Simulation summary

| formula | space group | system | method | theoretical energy band gap [eV] |
|---|---|---|---|---|
| monoclinic NaOH | P21/m | (010) surface, 5.1 Å film | r²SCAN+D4 | 3.08 |